First-principles data

| Formula | Space group | Case | Theory | Remark | Electron effective mass m* [m₀] |
|---|---|---|---|---|---|
| monoclinic HfSn<sub>2</sub>S<sub>4</sub>Se<sub>2</sub> | Cm | - | MGGAC | - | 0.81 |
| orthorhombic RbTaCl<sub>6</sub> | Cmme | under 2.5 GPa | r2SCAN+D3(BJ) | doubtful | 2.03 |
| triclinic C<sub>52</sub>H<sub>46</sub>Se<sub>4</sub> | P-1 | - | TM | doubtful | 8.73 |
| C10H12N2 | P21/c | - | r2SCAN+rVV10 | - | 1.39 |
| ScCuF6 | R-3m | - | MS-PBEl | - | 0.97 |
| orthorhombic ordered SrCaSi<sub>0.5</sub>Ge<sub>0.5</sub> | Imma | ε<sub>biax</sub> = -3% in the (001) plane | r2SCAN | - | 0.47 |
| C10H8N2S2 | P21/c | at 3 GPa | HSE06+D3 | - | 1.10 |
| C5H10N2O7P2 | P-1 | at 2 GPa | HSE06+D3 | doubtful | 8.87 |
| monoclinic Ag<sub>2</sub>HfSe<sub>3</sub> | C2/m | - | r2SCAN | - | 1.88 |
| trigonal SnPt<sub>2</sub>S<sub>3</sub>Se<sub>3</sub> | P3m1 | - | r2SCAN+D3(BJ) | - | 0.50 |
| SrYAgSe3 | Cmcm | +1% biaxial strain in the (100) plane | PBEsol | - | 0.71 |
| hexagonal Li<sub>2</sub>Ba<sub>2</sub>AsBi | P-6m2 | in the Li<sub>2</sub>Ba<sub>2</sub>SbBi lattice | r2SCAN | doubtful | 0.19 |
| tetragonal Li<sub>10</sub>Zn<sub>4</sub>O<sub>9</sub> | P4<sub>2</sub>/nmc | ε<sub>biax</sub> = +0.5% in the (001) plane | HSE06 | - | 0.52 |
| orthorhombic CHN | - | - | r2SCAN+D3(BJ) | - | 0.96 |
| rhombohedral Pb<sub>3</sub>Hg<sub>4</sub>STe<sub>6</sub> | R3m | - | r2SCAN | doubtful: the gap is so narrow that the bands may be inverted | 0.09 |
| thiourea (CH<sub>4</sub>N<sub>2</sub>S) phase VI | Pnma | under 1.5 GPa | rVV10 | doubtful: the result may have an error that comes from the set-up or the analysis | 1.86 |
| tetragonal YHf<sub>2</sub>NbO<sub>8</sub> | I-4m2 | - | mBJ | - | 1.41 |
| monoclinic ruthenium(VIII) oxide | C2/c | - | LDA | - | 2.52 |
| rhombohedral lead zirconium oxide | R-3c | shear strain of +3% between the [1-100] and [0001] directions | r2SCAN | - | 0.36 |
| orthorhombic nickel selenite | Pnma | ε<sub>biax</sub> = -1.5% in the (001) plane | r2SCAN+rVV10 | not the ground state; doubtful | 2.29 |
| triclinic selenium monosulfide | P1 | ε<sub>biax</sub> = +1% in the (001) plane | rev-vdW-DF2 | doubtful: it relaxed to a cell whose proportions differ from the given one's by over 8% | 0.28 |
| Sc2Si4O11 | P-1 | at 6 GPa | rev-vdW-DF2 | - | 1.07 |
| tetragonal CaIn<sub>2</sub>Te<sub>4</sub> | I422 | ε<sub>biax</sub> = -3% in the (001) plane | r2SCAN | doubtful | 0.25 |
| triclinic C<sub>14</sub>H<sub>12</sub>Ag<sub>2</sub>F<sub>6</sub>N<sub>4</sub>S<sub>4</sub> | P-1 | - | r2SCAN+D3(BJ) | - | 2.31 |
| orthorhombic Na<sub>2</sub>SiS<sub>3</sub> | Cmc2<sub>1</sub> | - | mBJ | doubtful | 1.37 |
| CaTl2Se2O8 | R-3m | - | PBEsol | - | 0.64 |
| delafossite AgScO<sub>2</sub> | - | - | r2SCAN+D3(BJ) | - | 0.60 |
| orthorhombic PbSnMgSe<sub>3</sub> | Imm2 | - | LDA | - | 0.19 |
| tetragonal CuCd<sub>2</sub>GaS<sub>4</sub> | I-42m | -1.5% strain applied along the [001] axis | GLLB-SC | - | 0.17 |
| rhombohedral CdAl<sub>4</sub>Sb<sub>4</sub>S | R3m | - | PBEsol | - | 0.12 |
| hexagonal silicon pyrophosphate | P6<sub>3</sub>/m | ε<sub>biax</sub> = +2% in the (0001) plane | PBEsol | - | 0.54 |
| GeF4 | C2/c | - | rev-vdW-DF2 | - | 0.76 |